Simulation summary

formula & symmetry & case & theory & remark & result \\
\hline
HfO2(001) (monoclinic, aminated, 3.8 bridging NH2 + 3.8 bridging OH per nm²) & - & C atom (bonded to 2 O and C, and to N of the surface) of intact adsorbed acetic acid, coverage 0.95 per nm² & r²SCAN ΔSCF on r²SCAN+rVV10 geometries & not checked against measurements; the surface is metastable, as it has a lower form; at best metastable, as a reacted form is lower; a bond of the surface opens & C 1s core-electron binding energy shift (ΔCEBE) relative to C bound to 2 O and C in an isolated AcOH molecule -1.66 eV; ΔBE_initial-state(C 1s) vs. C bonded to 2 O and C in AcOH(g) 0.34 eV; C 1s BE shift due to final-state effects (ref. C bound to 2 O and C in AcOH vapour) -2.00 eV \\
amorphous SiO2 with 4.1 OH per nm² & - & C atom (in C6H20AlN3; bonded to 3 H and N; C-N 1.49 Å; one of 4 alike) of reacted Al(NMe2)3 (turned into C6H20AlN3 (with H2 from the slab, on O)), coverage 0.69 per nm² & r²SCAN ΔSCF on r²SCAN+rVV10 geometries & not checked against measurements; one small patch, and a learned potential made the glass; the surface is metastable, as it has a lower form; other products may be lower & C 1s ΔBE vs. C bonded to 3 H and N in the gas-phase TDMAA monomer 0.82 eV; initial-state part of the C 1s shift (relative to C bonded to 3 H and N in gaseous Al(NMe2)3) 1.56 eV; final-state (screening) part of the C 1s shift (relative to C bonded to 3 H and N in gaseous Al(NMe2)3) -0.74 eV \\
clean (100) surface of TiN & - & C atom (bonded to 3 H and C) of intact adsorbed MeCHO, coverage 0.86 per nm² & r²SCAN ΔSCF on r²SCAN+rVV10 geometries & not checked against measurements; the hole is probably overscreened in this small cell & core-level C 1s binding-energy shift (relative to C bonded to 3 H and C in gaseous MeCHO, after adding the adsorbate-free surface's work function) -3.77 eV; final-state (screening) part of the C 1s shift (relative to C bonded to 3 H and C in gaseous MeCHO, after adding the adsorbate-free surface's work function) -2.38 eV \\
bare W(110) & - & C atom (in C2H6Si; bonded to 3 H and Si, and to W of the surface) of the adsorbed product of the step SiMe3* → SiMe2* + Me* (earlier: SiMe3(NMe2) dissociates at its bond to NMe2), coverage 0.88 per nm² & r²SCAN ΔSCF on r²SCAN+rVV10 geometries & not checked against measurements; the product may have lower forms & C 1s BE shift from C attached to 3 H and one Si in TMSDMA vapor, after addition of the adsorbate-free substrate's work function -0.83 eV; initial-state term of the carbon 1s core-level shift (CLS) after adding the adsorbate-free surface's work function, taking carbon bonded to 3 H and Si in an isolated (CH₃)₃SiN(CH₃)₂ molecule as zero 2.04 eV; final-state term of ΔEB(C 1s) relative to C bonded to 3 H and Si in gaseous (CH3)3SiN(CH3)2 (adsorbate-free work function φ added to the surface EB) -2.87 eV \\
clean Mo(110) surface & - & C atom (bonded to 2 O and C, and to Mo of the surface) of intact adsorbed CF3COOH, coverage 0.89 per nm² & RPBE ΔSCF on r²SCAN+rVV10 geometries & not checked against measurements & binding-energy shift ΔEB of the C 1s level from that of C bound to 2 O and one C in gaseous CF3COOH after addition of the adsorbate-free surface's work function φ -4.96 eV \\
clean Si(100)-p(2×2) surface with asymmetric dimers & - & C atom (in CH3AlCl; bonded to 3 H and Al) of reacted AlMe2Cl (split into CH3AlCl (on Si) and CH3 (on Si)), coverage 0.85 per nm² & r²SCAN ΔSCF on r²SCAN+rVV10 geometries & not checked against measurements; other products may be lower & ΔEB(C 1s) relative to gaseous Me2AlCl (reference C bound to 3 H and Al) -2.06 eV; initial-state part of the C 1s shift (relative to C bonded to 3 H and Al in gaseous AlMe2Cl) -0.10 eV; final-state (screening) part of the C 1s shift (relative to C bonded to 3 H and Al in gaseous AlMe2Cl) -1.96 eV \\
bare β-Si3N4(0001) & - & C atom (in CH3; bonded to 3 H, and to Si of the surface) of reacted CH4 (split into CH3 (on Si) and H (on N)), coverage 0.67 per nm² & r²SCAN ΔSCF on r²SCAN+rVV10 geometries & not checked against measurements; the surface is metastable, as it has a lower form; other products may be lower & C 1s BE shift from C with 4 bonded H neighbors in CH4 vapor -1.76 eV; initial-state contribution to the C 1s core-level shift relative to C bonded to 4 H in gas-phase CH4 0.27 eV; screening term in ΔEB(C 1s) relative to C bound to 4 H in CH4(g) -2.03 eV \\
a-InGaZnO4 with OH coverage of 6.9 nm⁻² & - & C atom (in CH3; bonded to 3 H, and to Ga of the surface) of reacted AlMe3 (split into C2H6Al (on O) and CH3 (on Ga)), coverage 0.86 per nm² & PBEsol ΔSCF on r²SCAN+rVV10 geometries & not checked against measurements; one small patch, and a learned potential made the glass; the surface is metastable, as it has a lower form; other products may be lower & C 1s CLS (reference: C bonded to 3 H and Al in TMAl gas) -1.03 eV \\
ruthenium (0001) bearing a complete H adlayer in the fcc positions & - & C atom (in C11H24N3Zr, which has no bond to the surface; bonded to H, 2 C and Zr; one of 5 alike) of reacted ZrCp(NMe2)3 (turned into C11H24N3Zr (with H from the slab, with no bond to the surface)), coverage 0.99 per nm² & RPBE ΔSCF on r²SCAN+rVV10 geometries & not checked against measurements; other products may be lower; the hole is probably overscreened in this small cell; a charge-transfer final state, so the main line may lie higher & core-level C 1s binding-energy shift (relative to C bonded to H, 2 C and Zr in gaseous ZrCp(NMe2)3, after adding the adsorbate-free surface's work function) 0.69 eV \\
4H-carborundum & P6_3mc & complex of a carbon antisite on the silicon site and an interstitial hydrogen atom (C_Si–H_i), 4H polytype, charge +1, on the Si site with 4 C at 1.88 to 1.89 Å, atom: C with 1 H at 1.09 Å and 3 Si at 1.85 to 1.86 Å, 1.1 Å from the defect & HSE06 ΔSCF on r²SCAN geometries & such values missed their lab check; it made C-H's shift too negative & C 1s core-level shift relative to the same site in the perfect crystal 0.15 eV; C 1s core-level binding energy shift relative to the average over C sites in the perfect crystal 0.12 eV \\
clean Cu(111) surface & - & C atom (bonded to 2 H and C, and to Cu of the surface; one of 2 alike) of intact adsorbed C2H4, coverage 1.14 per nm² & r²SCAN ΔSCF on r²SCAN+rVV10 geometries & not checked against measurements & binding-energy shift ΔEB of the C 1s level from that of C bound to 2 H and one C in gaseous C2H4 after addition of the adsorbate-free surface's work function φ -1.98 eV; ΔBE_initial(C 1s) vs C bonded to 2 H and C in gas-phase C2H4 (adsorbate-free surface WF added) 1.79 eV; final-state part of ΔBE(C 1s) vs. C bonded to 2 H and C in C2H4(g) (work function Φ of the adsorbate-free surface added) -3.77 eV \\
SiO2 on 4H-SiC(11-20) & - & added C atom (bonded to 1 C at 1.37 Å and 2 Si at 1.78 to 1.79 Å; 6.4 Å into the 4H-SiC from the interface) at interstitial C (charge 0; spin moment 2 μB; 6.4 Å into the 4H-SiC from the interface) in a stack & HSE06 ΔSCF & atoms' shifts narrowly missed their lab check; one small model of the interface; the mean of any spin-split line & C 1s CLS vs. the mean BE inside defect-free 4H-SiC -0.35 eV \\
TiSi2(001) (Strukturbericht C54, clean surface) & - & C atom (bonded to O and 2 C) of intact adsorbed hexafluoroacetylacetone (enol), coverage 0.64 per nm² & PBEsol ΔSCF on r²SCAN+rVV10 geometries & not checked against measurements; the thin slab distorts; the surface is metastable, as it has a lower form & core-level C 1s binding-energy shift (relative to C bonded to O and 2 C in gaseous Hhfac, 1.23, 1.43 and 1.54 Å from its heavy neighbours, after adding the adsorbate-free surface's work function) -4.15 eV \\
clean CoSi2(111) surface with Si–Co–Si trilayer termination & - & C atom (bonded to 2 O and C) of intact adsorbed EtCOOH, coverage 0.91 per nm² & RPBE ΔSCF on r²SCAN+rVV10 geometries & not checked against measurements; at best metastable, as a reacted form is lower & C 1s binding energy shift relative to C bonded to 2 O and C in gas-phase propionic acid, after adding the work function of the adsorbate-free surface -2.21 eV \\
Ir(111), with a quarter layer of O in fcc hollows (2×2) & - & C atom (in CH3; bonded to 3 H, and to O of the surface) of reacted SiMe3(NMe2) (split into C4H12NSi (on Ir and O) and CH3 (on O)), coverage 0.98 per nm² & PBEsol ΔSCF on r²SCAN+rVV10 geometries & not checked against measurements; other products may be lower & C 1s BE shift from C attached to 3 H and one Si in TMSDMA vapor, after addition of the adsorbate-free substrate's work function 2.01 eV \\
bare α-Al2O3(0001) & - & C atom (bonded to 3 H and Ga; C-Ga 1.99 Å) of intact adsorbed GaMe3, coverage 0.73 per nm² & r²SCAN ΔSCF on r²SCAN+rVV10 geometries & not checked against measurements; at best metastable, as a reacted form is lower & shift in carbon 1s binding energy from that of carbon bonded to 3 H and Ga in trimethylgallium vapour 0.04 eV; initial-state part of the C 1s shift (relative to C bonded to 3 H and Ga in gaseous GaMe3) 1.13 eV; final-state (screening) part of the C 1s shift (relative to C bonded to 3 H and Ga in gaseous GaMe3) -1.09 eV \\